Computed values

1. PrMoN2 (space group Pnma), neutral N vacancy, N-rich: r²SCAN defect formation enthalpy ΔH_f 1.97 eV
2. AcGaN (space group P4/nmm, No. 129), neutral N vacancy, under nitrogen-rich conditions: r²SCAN defect formation enthalpy ΔH_f 2.81 eV
3. BaCu2GeS4 (space group P3121, No. 152), neutral Cu vacancy, under copper-rich conditions: r²SCAN defect formation enthalpy ΔH_f 0.58 eV
4. KNaTiO3 (space group C2/c, No. 15), neutral O vacancy, under oxygen-rich conditions: r²SCAN defect formation enthalpy ΔH_f 6.13 eV